Computed values

compound; case; theory; remark; l = 0 component of the spin population in the atom's PAW augmentation sphere [electrons]; p-orbital spin population in the atom's PAW sphere [electrons]; d spin density integrated over the atom's PAW sphere [electrons]
low-density a-InGaZnO4 model with ρ = 5.24 g·cm⁻³; "Ga atom (neighbours O at 1.84, 1.85 and 1.85 Å; nearest metal Ga at 2.77 Å; 1.82 Å from the defect) at an O vacancy (charge +1; the missing O was bonded to 2 Ga and 1 Zn; nearest metals Ga at 1.6 Å, Ga at 1.8 Å, Zn at 2.0 Å, Zn at 3.1 Å and Ga at 3.7 Å)"; LAK on r2SCAN geometries; "a learned potential made the glass; this form is never the stable one in HSE06"; 0.031; 0.064; 0.019
amorphous Ga2O3; "Ga atom (neighbours O at 1.84, 1.90 and 1.94 Å; H at 1.69 Å; nearest metal Ga at 2.82 Å; 1.66 Å from the defect) at an O vacancy holding one H (charge 0; as H on metal; the missing O was bonded to 3 Ga; nearest metals Ga at 1.7 Å, Ga at 2.0 Å, Ga at 2.2 Å, Ga at 3.0 Å and Ga at 3.4 Å)"; HSE06 on r2SCAN geometries; "a learned potential made the glass; this form is never the stable one in HSE06"; 0.044; 0.044; 0.014